{"formula": "ScIn3S6(0001) surface", "sg": "R3", "xc": "r2SCAN", "surface energy σ [J/m^2]": 0.27}
{"formula": "LiScNiSi(111) surface", "sg": "F-43m", "case": "no spin", "xc": "r2SCAN", "remark": "may be polar", "surface energy σ [J/m^2]": 1.47}
{"formula": "Ga3GeSbAs2", "sg": "Imm2", "case": "(172) surface", "xc": "r2SCAN", "surface energy σ [J/m^2]": 0.69}
{"formula": "ZrB12(311) surface", "sg": "Fm-3m", "xc": "r2SCAN", "surface energy σ [J/m^2]": 2.94}
{"formula": "Be2(NH3)B4N4F4(0001) surface", "sg": "R3", "xc": "r2SCAN+rVV10", "remark": "may be polar", "surface energy σ [J/m^2]": 0.18}
{"formula": "SiPF7(111) surface", "sg": "P213", "xc": "r2SCAN", "surface energy σ [J/m^2]": 0.04}
{"formula": "CoNiGa8(001) surface", "sg": "P4/mmm", "case": "no spin", "xc": "r2SCAN", "surface energy σ [J/m^2]": 0.72}
{"formula": "CuBe(211) surface", "sg": "P213", "xc": "r2SCAN", "surface energy σ [J/m^2]": 1.98}
{"formula": "Nd3ON2(01-13) surface", "sg": "P-3m1", "xc": "r2SCAN", "remark": "may be polar", "surface energy σ [J/m^2]": 0.93}
{"formula": "ScNbB4", "sg": "Immm", "case": "(112) surface", "xc": "r2SCAN", "surface energy σ [J/m^2]": 2.86}
{"formula": "Cs2MgHgBr6(210) surface", "sg": "Fm-3m", "case": "another cut", "xc": "r2SCAN+rVV10", "remark": "perhaps lowered by a distortion", "surface energy σ [J/m^2]": 0.28}
{"formula": "SeO2", "sg": "P42/mbc", "case": "(100) surface", "xc": "r2SCAN", "surface energy σ [J/m^2]": 0.30}